DFT results

Nb3CP2 (space group P-3m1); GGA-PBEsol; density of electronic states g(E) within roughly 0.4 eV on either side of the Fermi level: 0.671 states/eV per atom
In3Cu5O4 (space group C2/m), at 10 GPa; GGA-PBE; density of electronic states g(E) within roughly 0.4 eV on either side of the Fermi level: 0.218 states/eV per atom
Mo3ReS8 (space group P-6m2), -1.5% isotropic strain within the (0001) plane; GFN1-xTB (tight binding) (remark: doubtful: it relaxed to a cell whose proportions differ from the given one's by over 8%); density of electronic states g(E) within roughly 0.4 eV on either side of the Fermi level: 0.219 states/eV per atom; strain energy: 4.918 meV per atom; mean in-plane stress σ_∥ (positive = tensile): -3.002 GPa
Si2GeSn (space group Cm), +1.8% shear strain between [010] and [100]; vdW-DF2; density of electronic states g(E) within roughly 0.4 eV on either side of the Fermi level: 0.105 states/eV per atom